* a free-standing (100) film of 6 cation layers cut from polar orthorhombic (Pca21) HfO2, polar axis c, 1×2 cell, bare, doped with 1 Si for Hf per 51 Å² cell, dopants in the middle layers: r2SCAN+rVV10 (remark: not checked against measurements; includes the doped film's leaving its phase) E_sol (α-cristobalite in, m-HfO2 out) 0.422 eV per Si, magnitude of the doping-induced change in the vacuum-level step 0.08 eV